Calculated properties

| Crystal | Symmetry | Method | Result |
|---|---|---|---|
| RbBa4P3O | I4/mcm | r2SCAN+rVV10 shifted to the HSE06 gap | refractive index at 589 nm (across c) 2.94; refractive index at 589 nm (along c) 2.83 |
| Ce₂Tc₃Cu | C2/m, #12 | r2SCAN | unscreened plasma energy of free electrons 3.43 eV; least unscreened plasma energy over polarisations 2.71 eV; lowest plasmon 12.42 eV; plasmonic quality −ε1/ε2 at 633 nm 0.16; sunlight absorbed by an opaque piece 33 %; daylight through a 10 nm film 12 % |
| Y₂Pd₁₂As₇ | P3̄, #147 | r2SCAN | plasma frequency 2.50 eV; rms Fermi velocity 2.81 ×10⁵ m/s; resistivity times mean free path 24.3 ×10⁻¹⁶ Ω m²; lowest plasma frequency 2.06 eV; highest plasma frequency 3.20 eV; resistivity times mean free path along best axis 16.3 ×10⁻¹⁶ Ω m² |
| C15 YRh₂ | - | r2SCAN | elastic constant (C11) 231 GPa; elastic constant (C12) 135 GPa; elastic constant (C44) 81.7 GPa |
| La₂Ni₅Zn₅ | Pmmm, #47 | r2SCAN | nearest neighbours (Ni–Zn) 2.47 Å; nearest neighbours (Zn–Zn) 2.53 Å; nearest neighbours (La–Zn) 2.96 Å |
| CaLaPtGa | Amm2 | r2SCAN | absorption of a small sphere in water (400 to 700 nm) 25 μm²/μm³; absorption of a small sphere in water (700 to 1350 nm) 5.4 μm²/μm³ |
| jeppeite (potassium hexatitanate) | - | r2SCAN | electrons per atom (filled shells, K 3p) 6.0; band centre from the valence band top (filled shells, K 3p) -11.04 eV; electrons per atom (filled shells, Ti 3d) 2.0; band centre from the valence band top (filled shells, Ti 3d) -2.91 eV; electrons per atom (filled shells, O 2p) 4.9; band centre from the valence band top (filled shells, O 2p) -2.10 eV |
| CaNi₄AsP₂ | P4/mmm, #123 | r2SCAN | states at the Fermi level 0.57 per eV per atom |